sulfur dioxide (Aea2), at a pressure of 0.5 GPa by rev-vdW-DF2 → average electron effective mass 2.32 m_0
N6OP4 (Pnnm) by DFT (PBEsol) (remark: doubtful) → harmonic mean of the directional hole effective masses 1.538 m_0
PtS6SnZr (P-31c) by SCAN+rVV10 (remark: doubtful) → average electron effective mass 1.22 m_0
Bi2SbTe3 (P-3m1) by SevenNet-0 (machine-learned potential) (remark: doubtful: it includes the strain energy of another functional's geometry) → ΔE_f -0.22 eV/atom
BiInPd4Sb2 (P1) by DFT-LDA (remark: doubtful: it includes the strain energy of another functional's geometry) → ΔE_f -0.36 eV/atom
AsNOTh2 (P3m1) by HSE06 hybrid DFT → atomic volume 19.7 Å3/atom
ZrCo3 (Pm-3m) by DFT (PBEsol) → elastic constant C12 162.6 GPa, elastic constant C44 105.2 GPa, max. atomic spin moment m_s 0.986 μB, Voigt-Reuss-Hill Poisson ratio ν_VRH 0.326, longitudinal sound velocity v_l (polycrystalline) 5.776 km/s, transverse elastic wave velocity in the polycrystal 2.936 km/s
AlInTe2 (Pnma) by DFT-LDA → atomic volume 29.0 Å3/atom
Ta4Fe2NiPdSn4 (I-4) by r2SCAN meta-GGA → harmonic mean of the directional hole effective masses 1.311 m_0
ClCsO2 (Cmcm) by HSE06 hybrid DFT → atomic volume 24.2 Å3/atom
Co4PtTi (F-43m), biaxially strained by -1.5% in the (111) plane by DFT-LDA → atomic volume 11.3 Å3/atom
CsRbLi2Cd2Te4 (C222) by HSE06 hybrid DFT → bulk modulus 18 GPa